Simulation summary

r2SCAN + SOC predicts that hole carriers in tetragonal As4 Be1 Cd1 Sn2 in I-42m, no. 121 (remark: The undoped crystal's own electrons and holes change the coefficient by 10 μV/K or more up to 10¹⁹ per cm³ at 600 K and up to 10²⁰ at 900 K, and the second set's often at heavier doping and lower temperature too. Those values, of which some even have their sign reversed, hang on the gap, and on giving electrons and holes the same relaxation time. r2SCAN usually makes a gap too narrow. HSE06 gives these bands a gap of 0.60 eV) has a Seebeck coefficient at 300 K (doping 1e+18 per cm³) of 394 μV/K, a Seebeck coefficient at 300 K (doping 1e+19 per cm³) of 234 μV/K, a Seebeck coefficient at 300 K (doping 1e+20 per cm³) of 110 μV/K and a Seebeck coefficient at 300 K (doping 1e+21 per cm³) of 42 μV/K.